Calculated properties

According to r2SCAN, AuGa2/InAs(001) has an interface energy of 0.60 J m-2.
According to r2SCAN+rVV10 and r2SCAN, trigonal W3Te4Se2 in P3m1, #156 has a hole Fröhlich coupling constant of 0.056, a polaron binding energy Ep (holes) of 1.5 meV and a polaron-renormalised hole mass of 0.71 m_0.
According to r2SCAN, Ag3Au2Bi2 in C2/m has a gold electric field gradient (Vzz) of 6.13 ×10²¹ V/m², an EFG asymmetry (Au) of 0.83, an Au quadrupolar coupling magnitude of 81.1 MHz and a position of the highest-frequency peak in the gold NQR spectrum of 45.0 MHz.
At the r2SCAN + SOC level, tetragonal Mn4CoRu3 in P4/mmm, #123 shows an anisotropy constant K of 0.24 MJ/m³, a magnetic anisotropy energy (MAE) of 0.032 meV per magnetic atom and a magnetic anisotropy field HK of 0.41 T.
According to r2SCAN+rVV10, orthorhombic SrLaAuTe3 in Pnma, #62 has a gold electric field gradient (Vzz) of -6.92 ×10²¹ V/m², an EFG asymmetry (Au) of 0.35, an Au quadrupolar coupling magnitude of 91.6 MHz and a position of the highest-frequency peak in the gold NQR spectrum of 46.7 MHz.
At the r2SCAN level, orthorhombic ScMgPt in Pnma, #62 shows a platinum electric field gradient (Vzz) of 10.6 ×10²¹ V/m² and an EFG asymmetry (Pt) of 0.77.
According to HSE06 with a spin-orbit shift, PbFI/PbI2 bilayer has a calculated Eg(PbI2) of 2.450 eV and a calculated Eg(PbFI) of 2.692 eV.
At the r2SCAN+U level, monoclinic CaVO3 in C2/c, #15 shows an electron effective mass along c of 0.47 m_0, an effective mass of electrons along the crystallographic b axis of 0.54 m_0 and an electron effective mass perpendicular to the bc plane of 9.7 m_0.
According to r2SCAN + SOC, orthorhombic Fe2Co3Si in Cmmm, #65 has an orbital moment μL of Fe for b-axis magnetisation of 0.055 Bohr magnetons, an orbital moment μL of Si for b-axis magnetisation of -0.002 Bohr magnetons, a local orbital moment on Fe for spin quantisation along the a axis of 0.050 Bohr magnetons and a local orbital moment on Si for spin quantisation along the a axis of -0.002 Bohr magnetons.
According to r2SCAN+rVV10, monoclinic Sr2HgO2At2 in C2/m, #12 has a Hg quadrupolar coupling magnitude of 582 MHz and a position of the highest-frequency peak in the mercury NQR spectrum of 292 MHz.
At the r2SCAN level, the 197Au Mössbauer spectrum of tetragonal NbPd14Au in P4/mmm, #123 shows a quadrupolar splitting for Au of 0.35 mm/s, a gold electric field gradient (Vzz) of 3.26 ×10²¹ V/m² and an EFG asymmetry (Au) of 0.00.
At the HSE06 level, rhombohedral LiV3I8 in R-3m, #166 shows a calculated bandgap energy of 0.79 eV.
According to HSE06, the selenium vacancy in monoclinic Sn2TeSe6 in C2/m, #12 (4i site at (0.17, 0, 0.09)) (remark: further charges may be stable) has a (0/2+) level relative to the valence band maximum of 0.35 eV and a (0/2+) level's depth below the conduction band minimum of 0.24 eV.
At the r2SCAN + SOC level, CrZn7 in Fm-3m shows an anisotropy constant K of -0.0074 MJ/m³ and a magnetic anisotropy energy (MAE) of -0.0052 meV per magnetic atom.
At the r2SCAN level, the 197Au Mössbauer spectrum of tetragonal BaNiAuSn2 in P4/nmm, #129 shows a quadrupolar splitting for Au of -0.37 mm/s, a gold electric field gradient (Vzz) of -3.50 ×10²¹ V/m² and an EFG asymmetry (Au) of 0.00.
At the r2SCAN + SOC level, monoclinic Fe5Sn in C2/m, #12 shows an anisotropy constant K of 0.55 MJ/m³, a magnetic anisotropy energy (MAE) of 0.054 meV per magnetic atom, a magnetic anisotropy field HK of 0.72 T, a magnetic hardness parameter κ of 0.43 and a BH_max limit of 689 kJ/m³.
According to r2SCAN+rVV10 shifted to the HSE06 gap, triclinic C12H10Br3N3O2 in P-1, #2 has an α_dir(589 nm) of 14 per μm.
According to r2SCAN + SOC, tetragonal VRh2Pt in P4/mmm, #123 has an orbital moment of V for c-axis magnetisation of 0.008 Bohr magnetons.
According to r2SCAN, Sc3PtAl3Si2 in P-62m has a platinum electric field gradient (Vzz) of -2.64 ×10²¹ V/m² and an EFG asymmetry (Pt) of 0.00.
According to r2SCAN, tetragonal HfRh2IrB in P4/mmm, #123 has a B quadrupolar coupling magnitude of 0.270 MHz and a position of the highest-frequency peak in the boron NQR spectrum of 0.135 MHz.
According to r2SCAN+rVV10, the tetragonal CuAlSe2(110)/rhombohedral BiAlO3(11-20) interface has an interface dipole potential of 1.93 eV.
At the r2SCAN+U level, MnInGaO4 in Imma shows a root-mean-square displacement of Mn along one axis at 0 K of 0.043 Å, a root-mean-square displacement of In along one axis at 0 K of 0.033 Å, a root-mean-square displacement of Ga along one axis at 0 K of 0.036 Å and a root-mean-square displacement of O along one axis at 0 K of 0.054 Å.
According to r2SCAN, amorphous Sb–Te–Se (24 at.% Sb, 46 at.% Te and 30 at.% Se) has a total dielectric constant (electronic + ionic) of 29.287.
According to r2SCAN, the 193Ir Mössbauer spectrum of monoclinic CaLa3Ir in P21, #4 has a quadrupolar splitting for Ir of 4.26 mm/s, an iridium electric field gradient (Vzz) of 25.4 ×10²¹ V/m² and an EFG asymmetry (Ir) of 0.73.
According to r2SCAN+rVV10, monoclinic Ba6PdP2 in C2/m, #12 has a volume per atom of 47.7 Å³/atom.
According to r2SCAN + SOC, holes in Zn4In2O7 in P63/mmc (remark: The undoped crystal's own electrons and holes change the coefficient by 10 μV/K or more up to 10¹⁸ per cm³ at 900 K, and the second set's often at heavier doping and lower temperature too. Those values hang on the gap, and on giving electrons and holes the same relaxation time. r2SCAN usually makes a gap too narrow) has a thermoelectric power at 900 K and a carrier density of 1e+18 cm⁻³ of 546 uV/K.
According to HSE06 + SOC, CsLaZnTe3 in Cmcm has an intrinsic a-axis thermopower at 900 K of -338 uV/K, a b-axis Seebeck coefficient αb (undoped, T = 900 K) of 516 uV/K and an intrinsic Scc(900 K) of -458 uV/K.
According to r2SCAN + SOC, tetragonal TiVCr in I4mm, #107 has an anisotropy constant K of -0.080 MJ/m³ and a magnetic anisotropy energy (MAE) of -0.011 meV per magnetic atom.
At the r2SCAN+rVV10 level, monoclinic Rb2Hg3UBr6 in C2/m, #12 shows a m*h (6° off [10−1]) of 2.2 m_0, a m*h (15° off [101]) of 3.5 m_0 and an effective hole mass parallel to b of 7.4 m_0.
At the r2SCAN level, orthorhombic Zr2Ir2Zn in Immm, #71 shows an iridium electric field gradient (Vzz) of 29.0 ×10²¹ V/m² and an EFG asymmetry (Ir) of 0.86.
According to r2SCAN+rVV10, the neutral aluminum vacancy in tetragonal CuHg2AlSe4 in I-4, #82 (aluminum chemical potential at its upper limit) (remark: ends as Cu on Al's site beside a vacancy of Cu) has a formation energy E_f of 2.95 eV.
At the HSE06 + SOC level, electrons in trigonal Ge3Te2Se in P3m1, #156 shows a peak thermoelectric power factor per relaxation time at 600 K of 130 ×10¹⁰ W/(m K² s) and a peak thermoelectric power factor per relaxation time at 900 K of 230 ×10¹⁰ W/(m K² s).